First-principles data

Within PBEsol, L12 Fe₃Pd(111) (8.6 Å thick film) is found to have a work function of 4.8 eV.
Within PBE, the (100) surface of TiSiO4 (Cmmm) (9.4 Å film) is found to have a surface energy of 0.7 J/m2.
ordered Al₂Hf₀.₅Zr₀.₅O₅ (Amm2) was studied in MACE-MPA-0 (machine-learned potential), where its bulk modulus equals 160 GPa.
Within PBEsol, a sheet of rhombohedral boron nitride (1 monolayer) is found to have an electron affinity of 1.3 eV. In the lab, BN (cubic, F-43m) shows an electron affinity of -0.3 eV.